First-principles data

At the DD-r2SCAN level, an Au interstitial in baddeleyite-type HfO2 (net magnetization 1 μB (q = 0), 0 μB (q = -1)) (remark: one charge is never the lowest (negative U); one vibration describes it poorly; the host also self-traps holes; such values missed their lab check) shows a PL band width W(0 K) for hole capture by the -1 state of 0.41 eV.